First-principles data

compound, symmetry, system, theory, remark, result, experimental value
HfTaC2, #166, S_i defect, r²SCAN, "with one C atom pushed out of its site, with the framework broken", binding energy Eb of one inserted S atom -5.40 eV, -
Sc4HfN4, #87, -, GGA-PBEsol, -, bulk modulus B 181 GPa, -
Tb, Fm-3m, no spin, r²SCAN, -, ρ 8.27 g/cm^3; DOS(EF) 1.256 per eV per atom, "Tb (P63/mmc): density 8.27 g/cm³ (298 K, X-ray density)"
Ti2CrB6, #191, -, r²SCAN, -, bulk modulus B 249 GPa, -